Computed values

4H-CSi in P6_3mc, No. 186, O_C-N_C, one C(h) and one C(k) site, total magnetic moment 1 μB in charge state 0 and 0 μB in charge state -1, metastable configuration for charge 0 by HISS (remark: one charge is never the lowest (negative U); it has rearranged away from the named sites; one vibration describes it poorly; such values missed their lab check) => S (q = 0, from the q = -1 geometry) 14, effective harmonic phonon energy of the q = 0 potential energy curve in the 0/-1 configuration coordinate diagram 43 meV, effective harmonic phonon energy of the q = -1 potential energy curve in the 0/-1 configuration coordinate diagram 37 meV, 0 K emission peak width (FWHM) for capture of a VBM hole by the -1 charge state 0.32 eV
beta-Ga2O3 in C2/m, No. 12, point defect P_O, O site, CN = 3 (Ga), d_avg = 1.91 Å, M = 0 μB (q = +3), 1 μB (q = +2), metastable at q = +3 by HISS (remark: it has rearranged away from the named sites; one charge is never the lowest (negative U); one vibration describes it poorly; such values missed their lab check) => S (q = +3, from the q = +2 geometry) 38, effective harmonic phonon energy of the q = +3 potential energy curve in the +3/+2 configuration coordinate diagram 70 meV, effective harmonic phonon energy of the q = +2 potential energy curve in the +3/+2 configuration coordinate diagram 37 meV
indium gallium zinc oxide (InGaZnO4) in P2/m, No. 10, Si_Ga-N_O, ordered cation arrangement, at the O site with 2 Ga and 2 Zn nearest neighbours, mean distance 2.03 Å, net magnetization 0 μB in charge state +2 and 1 μB in charge state +1, metastable structure in charge state +2 by HISS (remark: a lower electronic state was found; one vibration describes it poorly; such values missed their lab check) => S (q = +2, from the q = +1 geometry) 33, effective harmonic phonon energy of the q = +2 potential energy curve in the +2/+1 configuration coordinate diagram 50 meV, effective harmonic phonon energy of the q = +1 potential energy curve in the +2/+1 configuration coordinate diagram 34 meV
hexagonal La2O3, point defect C_La, spin magnetic moments of 1 and 0 μB in charge states 0 and -1, respectively, metastable in charge state 0 by r2SCAN meta-GGA (remark: it has rearranged away from the named sites; one charge is never the lowest (negative U); one vibration describes it poorly; such values missed their lab check) => S (q = 0, from the q = -1 geometry) 45, effective harmonic phonon energy of the q = 0 potential energy curve in the 0/-1 configuration coordinate diagram 33 meV, S (q = -1, from the q = 0 geometry) 37, effective harmonic phonon energy of the q = -1 potential energy curve in the 0/-1 configuration coordinate diagram 47 meV
alpha-quartz SiO2 in P3221, Hf on Si's site next to interstitial F, net spin 0 μB at charge +1 and 1 μB at charge 0, in a metastable form at charge 0 by HISS (remark: it has rearranged away from the named sites; the same atoms are lower as another defect; a lower electronic state was found; one vibration describes it poorly; such values missed their lab check) => S (q = +1, from the q = 0 geometry) 110, effective harmonic phonon energy of the q = +1 potential energy curve in the +1/0 configuration coordinate diagram 25 meV, S (q = 0, from the q = +1 geometry) 250, effective harmonic phonon energy of the q = 0 potential energy curve in the +1/0 configuration coordinate diagram 27 meV
B4 OZn, H_i-Sn_Zn, spin magnetic moments of 0 and 1 μB in charge states +3 and +2, respectively, metastable in charge state +3 by r2SCAN meta-GGA (remark: one charge is never the lowest (negative U); the pair isn't bound at some charges; one vibration describes it poorly; such values missed their lab check) => S (q = +3, from the q = +2 geometry) 35, effective harmonic phonon energy of the q = +3 potential energy curve in the +3/+2 configuration coordinate diagram 46 meV, effective harmonic phonon energy of the q = +2 potential energy curve in the +3/+2 configuration coordinate diagram 40 meV
α-Al2O3, point defect N_i, net magnetization 1 μB (q = +2), 2 μB (q = +1) by HISS (remark: the same atoms are lower as another defect; a lower electronic state was found; one vibration describes it poorly; such values missed their lab check) => S (q = +2, from the q = +1 geometry) 27, effective harmonic phonon energy of the q = +2 potential energy curve in the +2/+1 configuration coordinate diagram 110 meV, S (q = +1, from the q = +2 geometry) 110, effective harmonic phonon energy of the q = +1 potential energy curve in the +2/+1 configuration coordinate diagram 53 meV
cubic AsGa, v_As-N_As, spin magnetic moments of 1 and 0 μB in charge states 0 and -1, respectively, metastable in charge state 0 by HISS (remark: one charge is never the lowest (negative U); one vibration describes it poorly; such values missed their lab check) => S (q = 0, from the q = -1 geometry) 70, effective harmonic phonon energy of the q = 0 potential energy curve in the 0/-1 configuration coordinate diagram 11 meV, S (q = -1, from the q = 0 geometry) 44, effective harmonic phonon energy of the q = -1 potential energy curve in the 0/-1 configuration coordinate diagram 13 meV, full width at half maximum of the emission band at 0 K for electron capture at charge 0 0.10 eV, 0 K emission peak width (FWHM) for capture of a VBM hole by the -1 charge state 0.11 eV
hafnium zirconium oxide (HfZrO4) in Pc, No. 7, point defect N_i, net magnetization 1 μB (q = 0), 0 μB (q = -1) by DD-r²SCAN (remark: one vibration describes it poorly; such values missed their lab check) => S (q = 0, from the q = -1 geometry) 58, effective harmonic phonon energy of the q = 0 potential energy curve in the 0/-1 configuration coordinate diagram 28 meV, S (q = -1, from the q = 0 geometry) 39, effective harmonic phonon energy of the q = -1 potential energy curve in the 0/-1 configuration coordinate diagram 40 meV, full width at half maximum of the emission band at 0 K for electron capture at charge 0 0.39 eV